Computed values

| formula | symmetry | method | result |
|---|---|---|---|
| Li2MnO2 | No. 73 | r²SCAN+U | theoretical band-gap energy 2.58 eV |
| Mg4TeSe2S | Pmm2 | r²SCAN+rVV10 | mass per unit volume 3.23 g/cm^3; formation energy ΔE_cp relative to the most competing phases 51 meV atom⁻¹; E_coh 3.65 eV/atom |
| CaGe2S2 | No. 164 | the study of doping limits (r²SCAN, against HSE06's band edges) | p-type Fermi level limit above E_v -0.75 eV; E_CBM − E_pin for n-type doping -1.08 eV |
| Sc8ThN9 | P-3m1 | r²SCAN | bulk modulus B_0 203 GPa |